{"compound": "rock-salt MgO with 1 Zr for Mg and 1 Mg vacancy in 16 formula units", "system": "lowest arrangement found, stress-free, space group I4/mmm, pseudocubic axes a ≤ b ≤ c, single domain at 0 K and fixed strain", "method": "r²SCAN+rVV10 with PBEsol's Born charges and ε∞", "remark": "not checked against measurements; r2SCAN+rVV10 misses the rise in permittivity seen in real (Be,Mg)O films", "differential permittivity along c averaged over fields from −1 to +1 MV/cm": 11.5, "induced polarization along c at 1 MV/cm [μC cm⁻²]": 0.93, "stored energy density U under an electric field of 1 MV/cm along c [J/cm³]": 0.46}
{"compound": "P(CH3)2* → PCH3* + CH3* on the Al/Cu-terminated η2-CuAl(001) surface, indexed with b < c < a", "method": "harmonic transition-state theory on optB88-vdW//rev-vdW-DF2", "remark": "the same calculation in rev-vdW-DF2 missed its lab check on barriers", "log10(kf/s⁻¹) at 200 °C": -5.8, "log10(kf/s⁻¹) at 300 °C": -2.5, "log10(kf/s⁻¹) at 400 °C": -0.1, "log10 of the site-normalized backward rate constant in s⁻¹ at unit coverages, 300 °C": -5.6}
{"compound": "Ta", "space_group": "Im-3m", "system": "Li hopping between interstitial positions", "method": "RPBE on r²SCAN geometries", "remark": "the same calculation in r2SCAN missed its lab check", "highest saddle-point energy relative to the substitutional solute [eV]": 2.45}
{"compound": "a bilayer of α-In2Se3-type Ga2Te3 (fourfold side up) on α-In2Se3-type Ga2Te3 (fourfold side down) sliding from AbBcA BaCcB to AbBcA CbAaC stacking", "system": "sites lettered from the bottom, anions in capitals", "method": "DFT-LDA", "remark": "not checked against measurements; rough, as the gap is nearly or fully closed; a layer's own planes slip at some shifts, so it may keep its form only by symmetry", "Δ(V_vac,top − V_vac,bottom) [mV]": -18.3, "switchable 2D polarisation (half the magnitude of the change in vertical dipole per unit area) [pC/m]": 0.081}
{"compound": "Al(CH3)3* → Al(CH3)2* + CH3* step on acac-precovered Ru(10-15) (1.8 acac nm⁻²)", "system": "1.69 nm² cell, acac: acetylacetonate", "method": "rev-vdW-DF2", "Al–C distance in the transition state, breaking bond [Å]": 2.69, "modulus of the imaginary harmonic frequency of the transition structure on a rigid slab [cm-1]": 96, "transition-state net Bader charge of the adsorbate [e]": 0.65, "zero-point energy correction to the forward activation energy [eV]": -0.01}
{"compound": "a shorted capacitor of wurtzite Zn0.67Mg0.33O (0001) between C-ended TiC(111) electrodes", "system": "8 cation planes thick, ordered alloy with zigzag chains of the rarer cation, rock-salt TiC strained to fit the film, single domain", "method": "r²SCAN+rVV10", "remark": "not checked against measurements; the electrode is strained by up to 6.1%; an electrode reconstructed; an interface reacted", "P⊥ (E = 0, mid-film structure, vs. layered hexagonal) [μC cm⁻²]": 78.6, "electric displacement at the centre of the film [μC cm⁻²]": 76.3, "strain normal to the interface at the film's mid-thickness, taking bulk with the same in-plane lattice as zero [%]": -0.5}
{"compound": "(101) surface of α-cristobalite SiO2 with 4.9 Q³ silanols/nm²", "system": "band of the Si-O stretch of OH bonded to Hf and Si (one mode per cell) at the reacting site after the step Hf-O-H* + InMe3 → Hf-O-InMe2* + CH4 (earlier: HfCl4 binds at O-H and loses Cl as HCl, then H2O replaces the grafted group's Cl with OH, releasing HCl (three times)), 1.6 nm² cell", "method": "GGA-PBEsol", "remark": "not checked against measurements; noisy force constants; the product may have lower forms; rough, from few k-points", "IR band intensity per simulation cell (sum over both field directions parallel to the surface) [km/mol]": 190}
{"compound": "amorphous multicomponent oxide with In, Ga and Zn cations in a mole ratio of 1:2:1", "system": "O atom (of a hydroxyl; neighbours Ga at 1.93 Å (which has 4 O), Zn at 1.98 Å (4 O), In at 2.43 Å (6 O); H at 0.985 Å; 0.99 Å from the defect) at an O vacancy holding two H (charge +2; as one H on metal and a hydroxyl; the missing O was bonded to 2 Ga and 1 Zn; nearest metals Ga at 1.6 Å, Zn at 2.7 Å, Ga at 2.8 Å, Ga at 2.8 Å and Ga at 3.1 Å)", "method": "HSE06 on r²SCAN geometries", "remark": "such values missed their lab check; a learned potential made the glass", "¹⁷O quadrupole coupling constant (C_Q) [MHz]": -4.29, "EFG tensor asymmetry": 0.43}